rVV10 run on BiN2F5 (Immm, #71), +1.2% shear strain between [010] and [100] finished: calculated smallest direct gap = 2.115 eV
HSE06 run on BaCaGa4O8 (Imm2, #44), at 5 GPa finished: calculated smallest direct gap = 5.062 eV
HSE06 run on Zn5S3Te2 (Imm2, #44) finished: calculated smallest direct gap = 1.761 eV, hole mass (harmonic mean over directions) = 0.386 m_e
HSE06+D3(BJ) run on Al2Se2S (Cm, #8) finished: calculated smallest direct gap = 3.157 eV, hole mass (harmonic mean over directions) = 0.746 m_e, shear modulus (Hill average) = 22.05 GPa, Young's modulus (Hill average) = 57.33 GPa, Poisson's ratio (Hill average) = 0.300
LDA run on MgHgS2 (R-3m, #166) finished: calculated smallest direct gap = 1.484 eV
WC run on GaNbO4 (Cmcm, #63), on the lattice of LuNbO4 finished: calculated smallest direct gap = 2.892 eV
PBE0+SOC run on Rb2PdS2 (Immm, #71), +1% uniaxial strain along [100] finished: calculated smallest direct gap = 3.511 eV
HSE06 run on CdSn4S5 (R-3m, #166) finished: calculated smallest direct gap = 0.198 eV
BEEF-vdW run on RbKAuP (Ama2, #40) finished: calculated smallest direct gap = 1.119 eV
HSE06 run on BeCdGeS3O (P1, #1), -2% biaxial strain in the (010) plane finished: calculated smallest direct gap = 3.131 eV
vdW-DF-cx run on Sr2OIBr (Ima2, #46), +1.5% biaxial strain in the (100) plane, other dimensions held finished: calculated smallest direct gap = 3.483 eV
HSE06 run on LiF2H (P63/mmc) finished: calculated smallest direct gap = 10.68 eV